According to HSEsol, rhombohedral LaY$_2$B$_6$ [R$\bar{3}$m] (ε$_{biax}$ = +2% in the (0001) plane) has a theoretical band gap of 0.00 eV.